First-principles data

V_O near the m-HfO2(001)/a-SiO2 interface, 3.4 Å into the amorphous SiO2 from interface 1, at a site bonded to 2 Si / HSE06 (remark: one site in one model; a metastable level; this method missed its lab check; includes rebonding) / vertical level above valence band of monoclinic HfO2 (charge +1 to 0): 5.70 eV / relaxation energy after the vertical transition (charge +1 to 0): 3.73 eV / mass-weighted displacement ΔQ between the charge states (+1/0): 20.5 amu^½ Å